Computed values

1. clean W(110), C atom (bonded to H and 2 C, and to W of the surface; C-C 1.43 to 1.46 Å, C-surface W 2.52 Å; one of 3 alike) of intact adsorbed benzene, adsorbed at an areal density of 0.88/nm²: r2SCAN+rVV10 length of the C–H bond 1.09 Å, vertical distance above the highest heavy atom of the adsorbate-free surface 2.2 Å
2. amorphous InGaZnO₄ with OH (rearranged, 3.4 HCl adsorbed per nm²), removal of one surface atom as GaCl3(g), 1.16 nm² surface cell: r2SCAN+rVV10 (remark: not checked against measurements; a rebuilt layer, which a real surface needn't reach; an upper bound; one patch of a glass that a learned potential made) removal energy at the easiest site found, with any ligands taken from the surface 3.80 eV
3. parallel bilayer of ZrSe2 on GaSe with its upper layer shifted 1/6 of the cell's long diagonal from AbbA AbC stacking, sites lettered from the bottom, anions in capitals, strained to a common lattice, AbbA BcA is at 1/3: r2SCAN+rVV10 (remark: not checked against measurements) stacking energy ΔE referenced to AbbA BcA 47.47 meV per unit cell, vertical separation between the closest atomic planes of neighboring layers 3.535 Å, out-of-plane potential difference (top minus bottom, in vacuum) -130.1 mV
4. MoP (P-6m2), interstitial Ru: r²SCAN (remark: not checked against measurements) solution energy of Ru relative to bulk Ru 5.55 eV